First-principles data

DFT-r2SCAN gives a (10-10)-oriented surface of HfTi2N3 (space group P6_3/mmc) a surface energy of 1.92 J/m².